DFT results

In2Al5As6Sb (R3m, #160), -1.5% biaxial strain parallel to (0001) by sX-LDA -> theoretical bandgap energy 0.0 eV
ordered In0.6Al0.4P0.4As0.6 (R3m, #160), +1% biaxial strain parallel to (0001) by EV93 -> theoretical bandgap energy 1.0 eV